Calculations on PtCuSc3 (space group P2/c, no. 13) (2/2 superlattice) with r²SCAN yield an E_form of -0.64 eV per atom. With HSE06, we obtain for GaScY2C (space group P4/mmm, no. 123) (remark: doubtful: it includes the strain energy of another functional's geometry) an E_form of -0.68 eV per atom.